{"formula": "NbSi2", "sg": "P6222", "case": "Li on Nb's site, rich limits set by the pure elements or spontaneous vacancies, ignoring other compounds", "xc": "RPBE on r2SCAN geometries", "remark": "not checked against measurements", "solution energy (Nb-rich, Li from bulk Li) [eV]": 2.41, "solution energy (Si-rich, Li from bulk Li) [eV]": 0.83}
{"formula": "NiSi2", "sg": "Fm-3m", "case": "Sn substituting for Si (Sn_{Si})", "xc": "PBEsol on r2SCAN geometries", "remark": "not checked against measurements", "solution energy (against bulk Sn and bulk Si) [eV]": 1.34}